Simulation summary

At the DFT-HSE06 level, BiAc₂K₃O₆ (C2/m, monoclinic) shows a calculated VBM–CBM gap of 4.62 eV.

According to r2SCAN+U, CoFeF6 (P-1) has a modulus of rigidity of 29.2 GPa, an E-modulus of 65.2 GPa, a negative ratio of transverse to axial strain of 0.11, a volumetric mass density of 3.84 g cm⁻³, a bulk modulus (K) of 21.8 GPa and a universal anisotropic index of 4.6.

According to DFT-r2SCAN, Pt7InB2 (C222) has a free-carrier plasma energy without interband screening of 4.07 eV, a minimum unscreened plasma energy over polarizations of 2.90 eV, a lowest plasmon frequency of 21.52 eV, a plasmonic figure of merit −ε′/ε″ at 633 nm of 0.08, an absorptance averaged over the solar spectrum in the opaque limit of 39 % and a daylight transmission at 10 nm thickness of 22 %.

At the r2SCAN+U level, Mg14NiVO16 (P4/mmm) shows an atomic volume of 9.3 Å³ per atom.

According to DFT-r2SCAN, ordered Ni₂Ge₀.₅Si₀.₅ (P4mm, tetragonal) has a formation energy per atom of -0.35 eV/atom.

At the DFT-r2SCAN level, Al₃Pd₂Ca (P6/mmm, hexagonal) shows a formation energy per atom of -0.81 eV/atom.

At the DFT-r2SCAN level, Pd₃Mg (I4/mmm, tetragonal) shows a Drude plasma frequency of 3.81 eV, an rms Fermi velocity ⟨v_F²⟩^(1/2) of 4.31 ×10⁵ m/s, a product of resistivity and mean free path of 16.7 ×10⁻¹⁶ Ω m², a smallest principal plasma frequency of 3.79 eV, a maximum Drude plasma frequency of 3.85 eV and a product of bulk resistivity and mean free path (ρ_0λ) along the optimal axis of 15.8 ×10⁻¹⁶ Ω m².

According to r2SCAN+rVV10, Y2PTe (P63/mmc) has a modulus of rigidity of 53.0 GPa, an E-modulus of 130 GPa, a negative ratio of transverse to axial strain of 0.23, a volumetric mass density of 5.43 g cm⁻³, a bulk modulus (K) of 80.0 GPa and a universal anisotropic index of 0.23.